MgB₄ (space group Pnma, #62), (210) surface plane; r²SCAN; valence band maximum below the vacuum level 4.3 eV
AgZnGaS3 (space group C2221), (310) surface; r²SCAN; valence band maximum below the vacuum level 6.1 eV
Sr₃In₂O₆ (space group I4/mmm, #139), (101) surface plane; r²SCAN; valence band maximum below the vacuum level 4.7 eV
CaMgGe (space group P4/nmm, #129), (001) surface plane; r²SCAN; valence band maximum below the vacuum level 2.1 eV
LaCuS2 (space group P21/c), (11-1) surface; r²SCAN; valence band maximum below the vacuum level 4.9 eV
CsBe₄(BO₃)₃ (space group Pnma, #62), (100) surface plane; r²SCAN; valence band maximum below the vacuum level 6.2 eV
kyawthuite (BiSbO₄), (100) surface plane; r²SCAN; valence band maximum below the vacuum level 5.6 eV
NaAl(AsO4)F (space group C2/c), (100) surface; r2SCAN+rVV10; valence band maximum below the vacuum level 7.7 eV
orthorhombic NdCrO₃, (121) surface plane; r²SCAN (remark: 4f levels left out); valence band maximum below the vacuum level 5.0 eV
KCdAsO4 (space group Pnma), (100) surface; r²SCAN; valence band maximum below the vacuum level 5.7 eV
MgCdTe2 (space group R3m), (11-20) surface; r²SCAN; valence band maximum below the vacuum level 5.8 eV
Rb2PdSe2 (space group Immm), (011) surface; r2SCAN+rVV10; valence band maximum below the vacuum level 3.3 eV
Cu₂CdSnTe₂Se₂ (space group C2, #5), (100) surface plane; r2SCAN+rVV10; valence band maximum below the vacuum level 4.9 eV
Mg₄Te₃Se (space group I4̄2m, #121), (102) surface plane; r2SCAN+rVV10; valence band maximum below the vacuum level 6.1 eV
Na₅BaI₇ (space group Cmcm, #63), (130) surface plane; r2SCAN+rVV10; valence band maximum below the vacuum level 5.9 eV
In₃AsS₂ (space group Pmma, #51), (100) surface plane; r²SCAN; valence band maximum below the vacuum level 5.1 eV